With r²SCAN, we obtain for Sc5Sn3P (P63/mcm) a mean Bader basin volume (Sc) of 12.5 Å³, a mean Bader basin volume (Sn) of 37.1 Å³ and a mean Bader basin volume (P) of 24.0 Å³.
Calculations on VMo4Ir5 (P4/mmm, no. 123) with r²SCAN yield a mean Bader basin volume (V) of 9.2 Å³, a mean Bader basin volume (Mo) of 12.6 Å³ and a mean Bader basin volume (Ir) of 17.1 Å³.